DFT results

- C$_{10}$H$_{19}$Br$_{2}$N$_{3}$ (space group P2$_{1}$, No. 4): r2SCAN+rVV10 electron effective mass m$_{e}$* along the a direction 2.0 m0, electron effective mass along the b axis 21 m0
- Li4RhOsO6 (space group C2): HSE06 calculated lowest direct bandgap 2.60 eV